First-principles data

formula & theory & reactant In-O distance to the leaving group [Å] & total Wiberg-Mayer bond order to the leaving ligand & relaxed force constant of the breaking bond [N/m] & total Bader charge of the departing ligand in the reactant complex [e] & unrelaxed electronic dissociation energy [kJ mol⁻¹] \\
\hline
gas-phase reaction InMe2(OPh) → InMe2 + OPh & PBE0-D3(BJ) & 2.039 & 0.65 & 223 & -0.73 & 321 \\
gas-phase reaction InBr3(OH2) → InBr3 + H2O & PBE0-D3(BJ) & 2.314 & 0.26 & 66 & 0.06 & 82 \\